Calculated properties

- bare Pt(111), reaction [C5H6O2]H* + HfCl4 → [C5H6O2]HfCl3* + HCl at a full inhibitor layer of acetylacetone (enol) (bound by Hacac → C5H7O2* + ½ H2; 2.4 per nm²), 1.67 nm² cell: r²SCAN+rVV10 interatomic distance between the reacting hydrogen and chlorine atoms at the transition state 1.43 angstrom, interatomic distance between the reacting hafnium and oxygen atoms at the transition state 2.21 angstrom, interatomic distance between the reacting oxygen and hydrogen atoms at the transition state 1.44 angstrom, interatomic distance between the reacting hafnium and chlorine atoms at the transition state 2.66 angstrom
- a-WO₃ with 4.1 OH/nm² (W native oxide model), reaction O-H* + HfCl4 → O-HfCl3* + HCl at a full inhibitor layer of acetic acid (bound by AcOH + OH* → C2H3O2* + H2O; 3.4 per nm²), less one molecule per cell,, 1.46 nm² periodic slab model: r²SCAN+rVV10 (remark: one patch of a glass that a learned potential made) interatomic distance between the reacting hydrogen and chlorine atoms at the transition state 1.32 angstrom, interatomic distance between the reacting hafnium and oxygen atoms at the transition state 2.14 angstrom, interatomic distance between the reacting oxygen and hydrogen atoms at the transition state 1.86 angstrom, interatomic distance between the reacting hafnium and chlorine atoms at the transition state 2.80 angstrom
- amorphous SiO2 with 4.1 OH per nm², reaction O-H* + TiCl4 → O-TiCl3* + HCl at a full inhibitor layer of acetic acid (bound by AcOH + OH* → C2H3O2* + H2O; 3.4 per nm²), less one molecule per cell,, 1.45 nm² cell: r²SCAN+rVV10 (remark: one patch of a glass that a learned potential made; the slab has a lower form) interatomic distance between the reacting hydrogen and chlorine atoms at the transition state 1.47 angstrom, interatomic distance between the reacting titanium and oxygen atoms at the transition state 1.92 angstrom, interatomic distance between the reacting oxygen and hydrogen atoms at the transition state 1.29 angstrom, interatomic distance between the reacting titanium and chlorine atoms at the transition state 2.69 angstrom
- amorphous Al₂O₃ with 7.2 OH/nm², reaction O-H* + MoCl5 → O-MoCl4* + HCl at a full inhibitor layer of CF3C2H4SH (bound by CF3C2H4SH + OH* → C3H4SF3* + H2O; 2.7 per nm²), 1.11 nm² periodic slab model: r²SCAN+rVV10 (remark: an unconfirmed saddle; one patch of a glass that a learned potential made; other bonds change too; the slab has a lower form) interatomic distance between the reacting hydrogen and chlorine atoms at the transition state 1.47 angstrom, interatomic distance between the reacting molybdenum and oxygen atoms at the transition state 1.91 angstrom, interatomic distance between the reacting oxygen and hydrogen atoms at the transition state 1.32 angstrom, interatomic distance between the reacting molybdenum and chlorine atoms at the transition state 2.92 angstrom